Computed values

compound & system & method & remark & result \\
\hline
wurtzite-type GaN with beryllium substituted on 25% and zirconium on 25% of the cation sites & fully relaxed, single Ga$_{24}$Be$_{12}$Zr$_{12}$N$_{48}$ SQS, single domain & r²SCAN & not checked against measurements & elastic stiffness C$_{11}$ 251 GPa; elastic stiffness C$_{12}$ 125 GPa; elastic stiffness C$_{13}$ 112 GPa; elastic stiffness C$_{33}$ 255 GPa; elastic stiffness C$_{44}$ 85 GPa \\
polar orthorhombic (Pca21) ZrO2 with Sn on 6.25% of the cation sites & (001) film at -2% biaxial strain, one quasi-random Zr30Sn2O64 cell, single domain, axis 1 the long one and 3 along the polarization as counted from fluorite & r²SCAN & not checked against measurements & elastic stiffness C$_{11}$ 414 GPa; elastic stiffness C$_{22}$ 391 GPa; elastic stiffness C$_{33}$ 403 GPa; elastic stiffness C$_{23}$ 143 GPa; elastic stiffness C$_{13}$ 121 GPa; elastic stiffness C$_{12}$ 180 GPa \\
Pca2_1 ZrO$_{2}$:(Y,Si) with 12.5% Y and 6.25% Si on the cation sublattice and 3.12% charge-compensating V_O on the O sublattice & fully relaxed, one Zr$_{26}$Y$_{4}$Si$_{2}$O$_{62}$ special quasirandom structure (SQS), single-domain, x_1 along the long axis and x_3 along P, with P referenced to fluorite & LDA & not checked against measurements; the polar phase is strongly distorted & elastic stiffness C$_{11}$ 314 GPa; elastic stiffness C$_{22}$ 372 GPa; elastic stiffness C$_{33}$ 354 GPa; elastic stiffness C$_{23}$ 126 GPa; elastic stiffness C$_{13}$ 112 GPa; elastic stiffness C$_{12}$ 131 GPa \\
polar Pca2₁ phase of Hf$_{0.5}$Zr$_{0.5}$O$_{2}$ with 9.38 cat.% Y and 9.38 cat.% V & fully relaxed, one Hf$_{13}$Zr$_{13}$Y$_{3}$V$_{3}$O$_{64}$ special quasirandom structure (SQS), single-domain, x_1 along the long axis and x_3 along P, with P referenced to fluorite & r2SCAN+rVV10 & not checked against measurements; the polar phase is strongly distorted & elastic stiffness C$_{11}$ 243 GPa; elastic stiffness C$_{22}$ 338 GPa; elastic stiffness C$_{33}$ 364 GPa; elastic stiffness C$_{23}$ 128 GPa; elastic stiffness C$_{13}$ 79 GPa; elastic stiffness C$_{12}$ 91 GPa \\